intermetallic CoAu₂Al₂ (space group I4/mmm) by EAM (force field) -> K_0 112 GPa
TaAu3 (space group P-6m2) by HSE06 -> K_0 156 GPa
Pb₄CdS₂Se₃ (space group R3̄m), cell parameters taken from Pb₄MgS₂Se₃ by HSE06 -> K_0 61 GPa
intermetallic Nb₂Rh (space group Fmmm) by HSE06 -> K_0 215 GPa
Sn6SSe2Te3 (space group C2/m) by PET-MAD-S 1.6 (machine-learned potential) -> K_0 43 GPa
zinc titanium hydride (ZnTiH₆) (space group Fm3̄m) by r²SCAN (remark: doubtful: the cell is unstable against strain in DFT) -> K_0 56 GPa
intermetallic ZrIr₇ (space group Fm3̄m) by r²SCAN -> K_0 331 GPa
intermetallic SrNiPdSn (space group P6̄m2) by SevenNet-0 (machine-learned potential) -> K_0 48 GPa
potassium lutetium sulfide (space group P6₃/mmc) by GGA-PBEsol -> K_0 49 GPa
intermetallic Co₆InGa₃Al₂ (space group Cm) by SevenNet-l3i5 (machine-learned potential) -> K_0 173 GPa
intermetallic NbFe₃ (space group Pm3̄m), cell parameters taken from VFe₃ by MACE-MPA-0 (machine-learned potential) -> K_0 295 GPa
intermetallic SrPd₂ZnAl (space group I4̄m2) by GGA-PBEsol -> K_0 81 GPa
SrY2S3 (space group P-3m1), P3m1 order with 33% unlike pairs by MACE-MPA-0 (machine-learned potential) -> K_0 73 GPa
intermetallic FeGa₄ (space group P4/mmm) by PET-OMat-S (machine-learned potential) -> K_0 77 GPa
Rh2Cu2Zn (space group R-3m) by GGA-PBEsol -> K_0 194 GPa
Ta3W3Cr2 (space group Immm) by GGA-PBEsol -> K_0 260 GPa